## C4F6 in R-3m, +1% biaxial strain in the (0001) plane
SevenNet-l3i5+D3(BJ) (machine-learned potential) results
total energy per atom referenced to zero strain: 0.209 meV per atom
half-trace of the in-plane stress tensor (compression negative): 0.249 GPa

## tetragonal Ni$_{5}$MgAs in P4/mmm
PET-OMat-S (machine-learned potential) results
ΔE$_{f}$: -0.15 eV per atom

## rhombohedral Pb$_{4}$SnSe$_{3}$Te$_{2}$ in R-3m
DFT-HSE06 results
remark: doubtful
electron band mass: 0.14 m0

## tetragonal LuCu$_{4}$Al$_{8}$ in I4/mmm
rVV10 results
DOS within ~0.4 eV of E$_{F}$: 0.280 states/eV per atom

## GdCu2O4 in I41/a
PBEsol+SOC results
total magnetic moment per atom: 1.11 μB per atom

## Cs2MoBr5I in I4mm, -2.25% biaxial strain in the (001) plane
OFR2 results
DOS within ~0.2 eV of E$_{F}$: 0.649 states/eV per atom
spin polarization ratio near the Fermi energy: 100 %
largest local magnetic moment (spin contribution): 1.706 Bohr magnetons

## trigonal ZrSnS$_{2}$Te$_{2}$ in P-3m1
rev-vdW-DF2 results
DOS within ~0.2 eV of E$_{F}$: 0.235 states/eV per atom

## hexagonal Hf$_{2}$InO in P6$_{3}$/mmc
SevenNet-0 (machine-learned potential) results
remark: doubtful: it relaxed to a cell whose proportions differ from the given one's by over 8%
elastic stiffness coefficient c$_{44}$: 54.28 GPa
isotropic Poisson ratio (VRH): 0.402
longitudinal wave velocity of the polycrystalline aggregate: 4.141 km/s
transverse sound velocity v$_{t}$ of the polycrystalline aggregate: 1.680 km/s
Θ$_{D}$ (elastic): 222.3 K